DFT results

When the (001) face of orthorhombic InZr2N in Cmcm (6.9 Å thick film) is calculated with HSEsol (remark: doubtful: it includes the strain energy of another functional's geometry), the surface energy per unit area is 1.47 J/m^2.
When the (100) face of tetragonal Na5HCl4 in I4/mmm (7.8 Å thick film) is calculated with DFT-PBEsol, the surface energy per unit area is 0.33 J/m^2.
When the (100) face of monoclinic AlCu4WTi2 in P21/m (11.6 Å thick film) is calculated with hybrid DFT (HSE06) (remark: doubtful: it includes the strain energy of another functional's geometry), the surface energy per unit area is 2.20 J/m^2.
When the (100) surface of NiBi4 in P4/nbm (6.5 Å film) is calculated with SG4 (remark: doubtful: it includes the strain energy of another functional's geometry), the surface energy per unit area is 0.54 J/m^2.
We ran hybrid DFT (HSE06) on the (11-20) surface of CaPtP in P-6m2 (10.0 Å film) (remark: doubtful: it includes the strain energy of another functional's geometry) and found that its surface energy per unit area is 1.18 J/m^2.
We ran HSE12s on the (10-11) face of rhombohedral Pd2V2C in R-3m (7.3 Å thick film) (remark: doubtful: it includes the strain energy of another functional's geometry) and found that its surface energy per unit area is 1.92 J/m^2.
We ran r2SCAN+D3(BJ) on the (11-20) face of monoclinic AlIn4P4Sb in Cm (6.3 Å thick film) (remark: doubtful: it includes the strain energy of another functional's geometry) and found that its surface energy per unit area is 0.76 J/m^2.
We ran DFT (LDA) on the (101) face of tetragonal PtTa in P4/mmm (9.2 Å thick film) (remark: doubtful: it includes the strain energy of another functional's geometry) and found that its surface energy per unit area is 2.59 J/m^2.
We ran SevenNet-0 (machine-learned potential) on the (11-20) face of rhombohedral Ru4WTi3 in R-3m (10.8 Å thick film) and found that its surface energy per unit area is 1.68 J/m^2.
We ran DFT (r2SCAN) on the (100) face of tetragonal SnRhIrLaP in P4/nmm (6.2 Å thick film) and found that its surface energy per unit area is 1.12 J/m^2.
When the (001) face of orthorhombic PdYMg in Pnma (4.3 Å thick film) is calculated with hybrid DFT (HSE06) (remark: doubtful: it includes the strain energy of another functional's geometry), the surface energy per unit area is 0.97 J/m^2.
When the (110) surface of Pd5Cu4 in I4/mmm (5.7 Å film) is calculated with PET-OMat-S (machine-learned potential), the surface energy per unit area is 1.50 J/m^2.